Relaxed structures from a DFT study of Si on Al's site at the As core of the 90° Shockley partial in AlAs (F-43m)

They can include metastable forms and reference structures, such as a clean host or a free molecule. Learned potentials proposed many of the starting structures, and made any amorphous part.

The defect in the dipole's cell (Al287As288Si, charge -1), relaxed in r2SCAN:
576
Lattice="19.6482 -19.728 0.0167 22.0094 19.728 -0.0284 0 0 16.0645" pbc="T T T"
As 20.416 -16.872 0.029
Al 22.707 -16.021 0.023
As 15.598 -13.691 0.017
As 22.619 -13.56 0.013
Al 17.932 -12.81 0.019
As 10.977 -10.28 0.014
As 17.953 -10.329 0.013
Al 20.28 -9.48 0.01
As 20.348 -7.013 0.01
Al 15.724 -6.172 0.006
Al 22.672 -6.165 0.005
Al 8.619 -6.135 0.015
As 8.534 -3.673 0.018
As 15.857 -3.709 0.005
As 22.812 -3.705 0.008
Al 3.838 -2.871 0.019
Al 18.223 -2.889 0.012
Al 25.14 -2.854 0.003
As 18.558 -0.442 0.019
As 25.413 -0.401 0.016
Al 7.94 0.419 0.008
Al 20.891 0.405 0.013
Al 27.737 0.447 0.021
As 21.169 2.859 0.001
As 28.113 2.893 0.002
Al 37.663 3.526 -0.006
Al 16.677 3.746 -0.005
Al 23.499 3.7 0.005
Al 30.482 3.706 0.001
As 16.746 6.186 -0.009
As 23.62 6.161 -0.005
As 30.587 6.173 -0.006
Al 19.047 6.984 -0.012
Al 25.949 6.989 0
Al 32.945 6.952 -0.006
As 19.076 9.433 -0.015
As 25.995 9.454 -0.006
Al 21.38 10.258 -0.011
Al 28.321 10.281 -0.003
As 21.354 12.709 -0.005
As 28.307 12.747 -0.009
Al 23.653 13.554 -0.01
As 23.55 16.008 -0.003
Al 18.965 16.898 -0.007
As 38.058 -0.473 0.12
As 3.479 -0.422 0.085
Al 1.14 0.401 0.053
Al 13.962 0.614 0.259
Al 11.623 0.645 1.334
As 32.976 -3.932 1.943
As 12.258 -3.575 1.876
Al 31.21 0.402 1.856
As 10.958 2.966 1.907
As 16.939 -16.904 2.023
Al 19.244 -16.042 2.026
As 19.151 -13.58 2.022
As 26.062 -13.516 1.997
Al 14.452 -12.802 2.019
Al 21.461 -12.741 2.017
As 14.471 -10.309 2.014
As 21.455 -10.28 2.015
As 28.338 -10.246 1.99
Al 16.807 -9.474 2.02
Al 30.65 -9.48 1.995
Al 9.824 -9.414 2.028
Al 23.764 -9.432 2.011
As 16.866 -7 2.026
As 23.824 -6.976 2.008
As 30.655 -7.047 1.993
As 9.849 -6.916 2.02
Al 32.972 -6.341 1.98
Al 19.208 -6.176 2.02
Al 12.199 -6.074 1.961
Al 26.138 -6.138 1.998
As 5.048 -3.675 2.037
As 19.349 -3.713 2.029
As 26.275 -3.684 1.995
Al 35.2 -3.039 2.024
Al 21.696 -2.869 2.022
Al 28.6 -2.859 1.979
Al 14.707 -2.841 1.997
As 21.992 -0.417 2.039
As 28.882 -0.407 2
Al 24.342 0.428 2.047
Al 39.364 0.361 1.968
As 31.69 2.828 1.977
As 4.222 2.878 2.014
As 17.74 2.851 2.007
As 24.643 2.882 2.018
Al 34.117 3.569 1.983
Al 20.048 3.687 2.012
Al 27.002 3.698 2.039
Al 6.482 3.764 1.956
Al 13.228 3.82 1.96
As 20.165 6.147 2
As 34.119 6.073 1.996
As 27.108 6.169 2.014
As 13.285 6.252 1.992
Al 8.704 7.044 1.952
Al 15.602 6.988 1.995
Al 22.477 6.984 2.004
Al 29.454 6.977 2.028
As 15.618 9.428 1.992
As 22.525 9.445 2.001
As 29.503 9.462 2.009
Al 17.917 10.243 1.986
Al 24.839 10.285 2.001
As 17.896 12.696 1.98
As 24.824 12.748 2.003
Al 20.189 13.532 1.994
Al 27.14 13.587 2.002
As 20.077 15.977 1.992
Al 22.356 16.84 1.996
As 22.057 19.289 2.023
Al 7.371 -2.822 2.059
As 7.037 -0.362 2.144
As 15.209 -0.432 2.094
Al 4.644 0.435 2.065
Al 17.504 0.393 2.054
As 34.751 -0.638 2.338
As 32.509 -0.628 3.638
As 11.643 -0.364 3.684
Al 31.948 -3.022 3.94
Al 11.172 -2.784 3.942
Al 9.882 3.827 3.932
As 20.427 -16.854 4.042
Al 22.723 -16.012 4.037
As 15.675 -13.574 4.029
As 22.625 -13.555 4.027
Al 17.997 -12.749 4.032
Al 24.921 -12.714 4.016
As 10.986 -10.286 4.029
As 17.987 -10.285 4.026
As 24.908 -10.259 4.016
Al 20.309 -9.455 4.024
Al 13.315 -9.428 4.015
Al 27.211 -9.428 4.003
As 20.371 -6.995 4.022
As 27.25 -6.981 4.006
As 13.346 -6.929 3.998
Al 29.56 -6.183 4.002
Al 15.709 -6.145 4.033
Al 22.693 -6.149 4.017
Al 8.689 -6.038 4.033
As 36.361 -3.813 4.02
As 15.81 -3.675 4.046
As 22.845 -3.694 4.016
As 29.631 -3.737 3.999
As 8.713 -3.519 4.04
Al 3.815 -2.873 4.035
Al 18.198 -2.874 4.034
Al 25.178 -2.845 4.016
As 3.484 -0.418 4.04
As 25.52 -0.402 4.026
As 38.374 -0.437 4.042
Al 1.151 0.424 4.039
Al 36.086 0.44 4.047
As 28.188 2.846 4.032
As 35.461 2.848 3.973
As 14.287 2.873 3.964
As 21.174 2.863 4.019
As 7.586 3.035 4.009
Al 30.591 3.591 4.038
Al 16.603 3.676 4.003
Al 23.502 3.709 4.02
Al 37.789 3.69 3.995
As 16.708 6.134 4.002
As 30.631 6.093 4.026
As 23.627 6.173 4.01
As 9.85 6.262 3.959
Al 32.969 6.945 4.007
Al 12.153 7.043 3.997
Al 19.016 6.96 4.001
Al 25.954 7.011 4.012
As 19.057 9.417 3.993
As 12.151 9.477 3.996
As 26.014 9.482 4.008
Al 14.47 10.226 4
Al 21.36 10.257 4.004
Al 28.345 10.323 4.008
As 14.466 12.661 3.994
As 21.337 12.714 4.005
As 28.362 12.809 4.006
Al 16.758 13.476 4.002
Al 23.637 13.556 4.006
As 23.528 16.012 4.009
Al 18.953 16.831 4.004
As 18.538 -0.427 4.096
Al 14.012 0.41 4.053
Al 20.878 0.409 4.055
Al 27.916 0.374 4.118
Al 7.95 0.642 4.196
Al 10.489 0.646 5.565
As 19.163 -13.567 6.046
As 26.059 -13.508 6.038
Al 14.495 -12.753 6.037
Al 21.473 -12.737 6.04
As 14.49 -10.274 6.023
As 21.459 -10.275 6.034
As 28.346 -10.242 6.011
Al 16.827 -9.459 6.034
Al 30.655 -9.454 6.019
Al 9.825 -9.416 6.032
Al 23.766 -9.43 6.022
As 16.883 -6.994 6.028
As 23.823 -6.975 6.024
As 30.667 -7.015 6.017
As 9.847 -6.92 6.039
Al 32.975 -6.253 6.013
Al 19.223 -6.172 6.029
Al 12.197 -6.084 6.026
Al 26.137 -6.14 6.016
As 32.977 -3.814 6.006
As 5.029 -3.689 6.038
As 19.366 -3.715 6.026
As 26.279 -3.692 6.017
As 12.252 -3.585 6.024
Al 21.713 -2.873 6.023
Al 35.221 -2.915 6.004
Al 7.35 -2.84 6.036
Al 28.586 -2.799 6.011
As 29.214 -0.45 6.018
As 22.034 -0.425 6.029
As 35.048 -0.446 6
Al 32.68 0.339 5.987
Al 24.369 0.421 6.013
As 31.926 2.742 6.004
As 4.21 2.89 6.039
As 17.713 2.851 6.017
As 24.654 2.881 6.016
As 10.952 2.999 5.957
Al 34.258 3.648 6.005
Al 20.032 3.683 6.015
Al 27.011 3.705 6.009
Al 13.271 3.75 5.992
As 20.155 6.145 6.01
As 34.177 6.129 6.009
As 13.274 6.198 5.998
As 27.11 6.175 6.011
Al 8.708 7.043 5.982
Al 15.589 6.969 6.008
Al 22.469 6.984 6.011
Al 29.457 6.979 6.005
As 15.613 9.412 6.002
As 22.518 9.445 6.01
As 29.504 9.464 6.009
Al 17.919 10.221 6.005
Al 24.832 10.284 6.011
As 17.908 12.665 6
As 24.815 12.746 6.012
Al 20.188 13.538 6.013
Al 27.132 13.578 6.009
As 20.091 15.995 6.02
Al 22.369 16.849 6.025
As 22.1 19.31 6.046
As 16.951 -16.859 6.061
Al 19.267 -16.03 6.059
Al 14.669 -2.811 6.07
As 6.845 -0.406 6.105
Al 4.525 0.438 6.064
Al 17.342 0.406 6.08
Al 39.415 0.424 6.067
Al 6.478 3.774 6.053
As 14.94 -0.354 6.185
As 10.208 -0.426 7.762
Al 27.877 0.375 7.892
Al 24.907 -12.689 8.038
As 10.983 -10.28 8.042
As 17.982 -10.282 8.049
As 24.899 -10.241 8.034
Al 13.323 -9.455 8.037
Al 20.306 -9.454 8.044
Al 27.207 -9.428 8.02
As 13.375 -6.973 8.014
As 20.363 -6.993 8.043
As 27.243 -6.982 8.026
Al 15.728 -6.168 8.038
Al 22.687 -6.154 8.035
Al 29.552 -6.189 8.028
As 36.348 -3.82 7.996
As 15.862 -3.706 8.032
As 22.833 -3.697 8.037
As 29.614 -3.746 8.024
Al 18.229 -2.886 8.036
Al 10.86 -2.824 7.954
Al 25.165 -2.848 8.017
As 18.566 -0.44 8.024
As 25.492 -0.404 8.009
Al 20.895 0.408 8.017
Al 36.047 0.446 7.969
As 28.18 2.846 7.989
As 7.613 2.902 8.037
As 21.167 2.862 8.02
As 35.451 2.856 8.046
As 14.387 3.016 8.023
Al 30.581 3.597 7.966
Al 23.497 3.703 8.012
Al 9.859 3.81 7.993
Al 16.676 3.752 8.029
As 30.626 6.098 7.988
As 9.841 6.247 7.99
As 16.744 6.192 8.02
As 23.618 6.165 8.017
Al 12.15 7.017 8.01
Al 19.045 6.988 8.021
Al 25.944 6.996 8.012
Al 32.962 6.952 8.005
As 19.075 9.435 8.016
As 12.149 9.457 8.006
As 25.993 9.46 8.017
Al 14.466 10.214 8.006
Al 21.376 10.269 8.019
Al 28.32 10.286 8.013
As 14.461 12.651 8.001
As 21.351 12.724 8.019
As 28.306 12.753 8.019
Al 16.752 13.467 7.995
Al 23.651 13.566 8.025
As 23.545 16.024 8.035
Al 18.937 16.823 8.029
As 20.416 -16.861 8.082
Al 22.711 -16.021 8.071
As 15.67 -13.569 8.058
As 22.62 -13.56 8.053
Al 17.994 -12.748 8.057
Al 8.62 -6.138 8.051
As 8.534 -3.675 8.064
Al 31.927 -3.036 8.064
Al 3.84 -2.863 8.064
As 3.51 -0.409 8.118
As 38.33 -0.445 8.081
Al 1.155 0.418 8.108
Al 7.933 0.439 8.12
Al 37.779 3.694 8.054
As 32.448 -0.632 8.332
Al 13.971 0.616 8.299
Al 11.662 0.627 9.434
As 34.658 -0.645 9.623
As 12.274 -3.594 9.907
As 26.053 -13.505 10.033
As 28.334 -10.245 10.028
Al 30.647 -9.484 10.034
Al 23.759 -9.436 10.048
As 30.649 -7.051 10.035
As 23.816 -6.98 10.045
Al 32.965 -6.347 10.045
Al 12.203 -6.085 9.994
Al 26.129 -6.143 10.036
As 26.258 -3.689 10.039
Al 35.175 -3.039 9.975
Al 21.695 -2.87 10.041
Al 28.578 -2.866 10.04
Al 14.718 -2.834 10.026
As 21.99 -0.417 10.041
As 28.817 -0.411 10.008
Al 24.34 0.427 10.007
As 31.673 2.831 10.027
As 10.955 2.947 9.971
As 17.752 2.853 10.033
As 24.643 2.88 10.016
Al 34.099 3.587 10.024
Al 20.055 3.689 10.036
Al 27.001 3.696 9.988
Al 6.463 3.779 10.024
Al 13.224 3.809 10.01
As 20.17 6.148 10.029
As 34.111 6.084 10.018
As 13.285 6.244 10.03
As 27.108 6.167 10.011
Al 8.698 7.046 10
Al 15.601 6.983 10.027
Al 22.48 6.987 10.028
Al 29.453 6.975 9.994
As 15.617 9.423 10.018
As 22.526 9.448 10.027
As 29.503 9.461 10.013
Al 17.919 10.229 10.022
Al 24.84 10.287 10.028
As 17.902 12.678 10.008
As 24.824 12.751 10.034
Al 20.19 13.524 10.027
Al 27.141 13.592 10.035
As 20.075 15.972 10.035
Al 22.351 16.84 10.046
As 16.922 -16.904 10.101
Al 19.238 -16.051 10.098
As 19.144 -13.589 10.069
Al 14.449 -12.806 10.069
Al 21.456 -12.748 10.062
As 14.47 -10.312 10.056
As 21.45 -10.286 10.053
Al 16.806 -9.476 10.06
Al 9.823 -9.413 10.053
As 16.865 -7 10.061
As 9.85 -6.915 10.055
Al 19.207 -6.176 10.053
As 32.957 -3.938 10.065
As 5.05 -3.67 10.075
As 19.347 -3.712 10.057
Al 7.37 -2.797 10.106
As 15.263 -0.434 10.102
Al 4.65 0.433 10.128
Al 17.541 0.393 10.067
Al 31.123 0.416 10.092
As 4.21 2.875 10.059
As 22.017 19.289 10.069
As 7.028 -0.344 10.235
Al 39.305 0.369 10.152
As 11.797 -0.396 11.725
Al 34.451 0.288 11.919
Al 27.208 -9.423 12.04
As 27.249 -6.972 12.045
As 13.345 -6.937 12.036
Al 29.561 -6.177 12.041
As 36.356 -3.832 12.031
As 22.815 -3.706 12.05
Al 25.14 -2.856 12.041
Al 31.952 -2.919 12.029
Al 11.208 -2.772 11.97
As 25.411 -0.402 12.037
Al 27.735 0.445 12.023
As 35.195 2.688 12.041
As 14.31 2.862 11.998
As 21.182 2.861 12.044
As 28.111 2.89 12.027
As 7.554 3.025 12.043
Al 16.615 3.672 12.033
Al 23.509 3.705 12.032
Al 30.478 3.701 12.019
Al 9.849 3.809 11.996
As 16.718 6.128 12.03
As 23.633 6.169 12.033
As 30.588 6.168 12.025
As 9.847 6.251 11.994
Al 12.147 7.032 12.035
Al 19.024 6.954 12.035
Al 25.961 7.005 12.025
Al 32.945 6.952 12.027
As 19.063 9.409 12.028
As 12.149 9.465 12.03
As 26.019 9.477 12.03
Al 14.473 10.188 12.035
Al 21.366 10.25 12.036
Al 28.349 10.321 12.024
As 14.473 12.617 12.029
As 21.339 12.706 12.037
As 28.369 12.809 12.032
Al 16.752 13.436 12.023
Al 23.638 13.549 12.041
As 23.525 16.004 12.049
As 20.415 -16.871 12.098
Al 22.71 -16.022 12.085
As 15.59 -13.712 12.074
As 22.617 -13.563 12.068
Al 17.926 -12.824 12.072
Al 24.913 -12.712 12.057
As 10.978 -10.282 12.059
As 17.951 -10.341 12.062
As 24.904 -10.256 12.053
Al 20.278 -9.487 12.059
Al 13.31 -9.436 12.055
As 20.349 -7.019 12.056
Al 22.671 -6.165 12.05
Al 15.706 -6.148 12.068
Al 8.693 -6.018 12.065
As 15.811 -3.676 12.079
As 29.653 -3.724 12.059
As 8.728 -3.498 12.078
Al 3.808 -2.873 12.074
Al 18.198 -2.874 12.064
As 32.128 -0.469 12.093
As 38.175 -0.525 12.148
As 3.439 -0.423 12.077
As 18.552 -0.428 12.124
Al 1.101 0.4 12.104
Al 14.092 0.387 12.08
Al 20.89 0.407 12.074
Al 37.64 3.5 12.069
Al 18.989 16.826 12.074
Al 8.053 0.63 12.312
Al 10.371 0.619 13.415
As 35.594 -0.692 13.867
As 28.354 -10.23 14.042
Al 30.666 -9.445 14.05
As 30.691 -6.995 14.046
Al 33.015 -6.277 14.042
As 33.081 -3.805 14.027
Si 35.307 -3.016 13.999
As 31.6 2.857 14.043
As 10.971 2.952 13.973
Al 34.015 3.582 14.041
Al 13.259 3.737 14.012
Al 20.045 3.677 14.049
Al 26.974 3.721 14.048
As 20.165 6.139 14.045
As 34.088 6.078 14.043
As 13.282 6.187 14.027
As 27.099 6.185 14.045
Al 15.595 6.951 14.038
Al 22.479 6.974 14.044
Al 29.437 7.008 14.041
Al 8.708 7.05 14.008
As 15.623 9.389 14.034
As 22.524 9.435 14.042
As 29.495 9.483 14.042
Al 17.921 10.214 14.037
Al 24.839 10.269 14.042
As 17.908 12.663 14.031
As 24.816 12.73 14.043
Al 27.132 13.566 14.037
Al 19.201 -16.075 14.093
As 19.124 -13.609 14.08
As 26.059 -13.5 14.074
Al 14.43 -12.83 14.072
Al 21.44 -12.759 14.073
As 14.463 -10.331 14.058
As 21.44 -10.295 14.067
Al 16.798 -9.495 14.067
Al 9.822 -9.412 14.066
Al 23.75 -9.441 14.057
As 16.867 -7.02 14.061
As 23.808 -6.983 14.059
As 9.847 -6.916 14.07
Al 19.205 -6.188 14.064
Al 12.197 -6.079 14.06
Al 26.122 -6.144 14.051
As 5.028 -3.706 14.064
As 19.349 -3.726 14.062
As 26.242 -3.689 14.054
As 12.258 -3.586 14.062
Al 21.693 -2.88 14.06
Al 28.553 -2.854 14.051
Al 7.334 -2.813 14.065
Al 14.672 -2.81 14.104
As 6.756 -0.413 14.127
As 22.006 -0.429 14.073
As 28.783 -0.4 14.057
Al 4.486 0.421 14.105
Al 17.367 0.403 14.12
Al 24.328 0.433 14.06
Al 31.095 0.429 14.058
As 17.727 2.85 14.05
As 38.9 2.762 14.069
As 4.208 2.882 14.073
As 24.631 2.886 14.052
Al 6.471 3.778 14.068
Al 20.196 13.517 14.054
As 20.095 15.958 14.077
Al 22.361 16.843 14.063
As 22.01 19.289 14.096
As 14.977 -0.359 14.233
Al 39.244 0.285 14.188
As 10.221 -0.408 15.704
As 32.305 -0.461 15.932
Al 27.214 -9.417 16.049
As 13.37 -6.974 16.048
As 36.344 -3.8 16.005
As 29.685 -3.712 16.027
Al 31.99 -2.897 16.038
Al 10.85 -2.792 15.973
Al 34.73 0.254 16.048
As 35.239 2.703 16.023
As 7.622 2.89 16.041
As 14.389 3.012 16.047
Al 9.867 3.801 15.973
As 9.842 6.241 16.009
Al 12.15 7.011 16.029
As 12.15 9.451 16.034
Al 14.473 10.185 16.033
As 14.472 12.617 16.025
Al 16.744 13.46 16.022
Al 24.908 -12.687 16.067
As 24.904 -10.238 16.065
Al 13.316 -9.459 16.065
As 27.26 -6.965 16.052
Al 29.573 -6.166 16.053
